First-principles data

r2SCAN+U predicts that alpha-MnSe has a shear modulus of 41 GPa and a Young's modulus of 103 GPa.